[SOGGA] CuNi2Y in R-3m, #166, (11-20) slab, d_slab = 8.1 Å: DOS near EF (about ±0.2 eV) = 0.639 states/eV per atom
[HSE06] In4Ba9 in I4/m, #87 (remark: doubtful: it includes the strain energy of another functional's geometry): heat of formation = -0.33 eV/atom
[r²SCAN+D4] Fr2Te3 in Cmc2_1, #36: heat of formation = -0.86 eV/atom
[mBEEF] GaMgCa6 in C2/m, #12, point defect Zn_Ga, 1 out of 4 (remark: doubtful: it includes the strain energy of another functional's geometry): substitution energy = 0.59 eV